Calculated properties

Hacac (enol) on bare TiN(100), 0.86 intact molecules per nm²
functional: rev-vdW-DF2
d_min(O_ads-Ti_surf): 2.01 angstrom